* hydrogenated amorphous silicon carbonitride (SiCN:H) with 21% H (modelled as Si46N32C26H28), one NH3 molecule, at one cell's bottleneck, in a ring of 10 Si, 6 C and 4 N atoms, centred 1.79 Å from the nearest atom of the undisturbed glass, closest contact H to N 1.85 Å: r2SCAN+rVV10 (remark: not checked against measurements; the glass is a bond-switching model; for the intact gas, which may also react with the glass; counted from a lower form of the glass) barrier to diffusion (highest point of the easiest path through the glass, relative to the lowest site) 2.21 eV